First-principles data

MgNb2Ti [P4/mmm, No. 123] / r2SCAN (remark: doubtful) / density of electronic states g(E) within roughly 0.2 eV on either side of the Fermi level: 0.951 states/eV per atom / average Fermi velocity: 2.845 10⁵ m/s
CaB2HfO6 [R-3c], -1.2% biaxial strain in the (0001) plane / PBEsol / strain energy: 2.549 meV/atom / avg. in-plane stress (+ = tension): -3.039 GPa
YSc2GaN4 [Cmmm, No. 65], under biaxial strain of -0.8% in the (001) plane / PET-OMat-S (machine-learned potential) / softest optical mode frequency at q = 0 (negative if unstable): 59.54 cm⁻¹
YAsO3 [R3m, No. 160] / PBEsol / reciprocal of the direction-averaged inverse hole effective mass: 2.280 m_0 / shear modulus (VRH average): 21.40 GPa / aggregate Young's modulus Y (VRH): 58.48 GPa / elastic stiffness coefficient c11: 148.9 GPa / elastic stiffness coefficient c12: 98.55 GPa
KSr2O6I [R-3, No. 148] / optB86b-vdW / reciprocal of the direction-averaged inverse hole effective mass: 2.680 m_0
LaRu2AsP [I4mm, No. 107] / PBEsol / ρλ perpendicular to the c-axis: 21.24 10⁻¹⁶ Ω m² / ρλ along the c-axis: 8.956 10⁻¹⁶ Ω m² / polycrystalline Poisson's ratio ν (Hill average): 0.254 / polycrystalline longitudinal sound velocity: 4.943 km/s / shear sound speed (polycrystalline): 2.837 km/s / Debye temperature derived from elastic moduli: 360.4 K
Fe5MoGe2 [P-4m2, No. 115] / HSE06 / density of electronic states g(E) within roughly 0.4 eV on either side of the Fermi level: 0.350 states/eV per atom / near-EF spin polarization: 6.84 % / highest spin magnetic moment among all atomic sites: 3.183 μ_B
LiNaMoO4 [I-4] / SevenNet-0 (machine-learned potential) / elastic stiffness coefficient c44: 12.09 GPa / polycrystalline Poisson's ratio ν (Hill average): 0.354 / polycrystalline longitudinal sound velocity: 3.813 km/s / shear sound speed (polycrystalline): 1.815 km/s / Debye temperature derived from elastic moduli: 237.3 K
ZnRhCuSi [F-43m, No. 216] / PBEsol / calculated band gap Eg: 0.00 eV
Sc3Pd2Ga3Si [P-62m], on the lattice of Sc3Pd2Al3Si / LDA (remark: doubtful) / density of electronic states g(E) within roughly 0.2 eV on either side of the Fermi level: 0.381 states/eV per atom
Sc2IrSn [P4/mmm, No. 123] / r2SCAN / intrinsic resistivity at 300 K: 29.6 μΩ-cm
Mg2Ru3In [Cmmm] / PET-OMat-S (machine-learned potential) / ΔEf: 0.21 eV per atom
ZnHfO3 [R3c, No. 161], using the ZnTiO3 cell parameters / HSE06+BSE / refractive index at λ = 589 nm from the Bethe–Salpeter equation: 2.139
Ca2Sn3O8 [C2/m, No. 12], [010] axis strained uniaxially by -2% / HSE06 / calculated Eg^dir: 4.723 eV
ScAl4As5 [I-4, No. 82] / TASK (remark: doubtful) / me*: 0.66 m_0
SrIn2PbCl6 [R3] / PET-MAD-S 1.6 (machine-learned potential) (remark: without LO-TO splitting) / highest phonon wavenumber at q = 0 (without LO–TO splitting): 240 cm⁻¹